Computed values

Task: estimate the RPBE result for interstitial N at the coincidence interface of Si-terminated CoSi2(111) with bcc Ta(110) (1.22 nm² of interface per solute atom, supercell with 5:8 surface cells, rotation angle 24.7°, in-plane strains in Ta of 0.5% and -1.5%) (remark: not checked against measurements; an idealized interface, with no sites tried inside the Ta).
Answer: segregation energy from its most stable form, which pushes one Co off its site into an interstice, in bulk CoSi2 (negative if bound) (most stable site) -3.38 eV

Task: estimate the r2SCAN result for interstitial F at the Si-terminated CoSi2(111)/Ta-terminated WC-type TaN(0001) coincidence interface (lowest-energy interstitial position, area per solute 0.86 nm², commensurate at 7:12 surface cells, twist angle of 10.9°, in-plane strains of -2.2% and -2.2% in TaN) (remark: not checked against measurements; an idealized interface, with no sites tried inside the TaN).
Answer: segregation energy from its most stable form, which pushes one Co off its site into an interstice, in bulk CoSi2 (negative if bound) -0.98 eV